formula & space group & system & theory & remark & isotropic hyperfine constant a(²⁹Si) [MHz] & axial spin-dipolar term b of the ²⁹Si A-tensor (A∥ = a$_{iso}$ + 2b) [MHz] \\
\hline
diamond cubic Si & Fd$\bar{3}$m, cubic & iron–indium complex (Fe$_\text{i}$–In$_\text{Si}$), charge +1, spin 2, about Cs symmetry, nucleus: Si with 4 Si at 2.34 to 2.40 Å and 1 Fe at 2.84 Å, 2.84 Å from the atom with the most spin, mean of 2 alike & r2SCAN on HSE06 geometries & the isotropic part lacks core polarization & -4.30 & -0.42 \\